Calculated properties

YRhGa (Pnma, orthorhombic), (010)-oriented surface, slab thickness = 8.5 Å by SG4 (remark: doubtful: it includes the strain energy of another functional's geometry) → γ$_{surf}$ 1.6 J/m²